DFT results

| formula | space group | case | theory | remark | result |
|---|---|---|---|---|---|
| Ga6N2P3As | P3m1 | +1% biaxial strain in the (0001) plane | HISS | - | density of states within about 0.4 eV of the Fermi energy 0.021 states/eV per atom; strain energy E_s 2.536 meV atom⁻¹; ⟨σ_∥⟩ (tension positive) 2.314 GPa |
| Fe2 O7 Sb2 | C2/m | - | r2SCAN meta-GGA | not the ground state | density of states within about 0.4 eV of the Fermi energy 0.241 states/eV per atom; near-E_F spin polarization -85.81 %; shear modulus (VRH average) 25.95 GPa; Hill Young's modulus E_H 70.53 GPa; maximum local spin moment 3.607 Bohr magnetons; Poisson's ratio (Voigt–Reuss–Hill average) 0.359 |
| Si2 Ta3 Ti1 | Fmm2 | - | HSE06 hybrid DFT | - | density of states within about 0.4 eV of the Fermi energy 0.452 states/eV per atom |
| Ge1 Pb1 Se8 Sn2 | P2/m | - | rev-vdW-DF2 | - | density of states within about 0.4 eV of the Fermi energy 0.549 states/eV per atom |